formula  system  theory  remark  reaction energy relative to isolated adsorbed species, without coadsorbate interactions [eV]
transformation of surface-bound Ta(CH3O)4(NH2) into surface-bound Ta(CH3OH)(CH3O)3(NH) on the nitrogen-terminated (10-11) face of epsilon-TaN  -  RPBE//rev-vdW-DF2  this method puts whole depositions too far uphill; a bond is so stretched that an adsorbate may be little more than its pieces  0.34
the reaction N2O* → N2* + O* on Mo(110) precovered with 1.7 C6H6 per nm²  1.75 nm² cell  r2SCAN+rVV10//rev-vdW-DF2  not checked against measurements; an adsorbed state may be short-lived; it may split as it lands  -3.45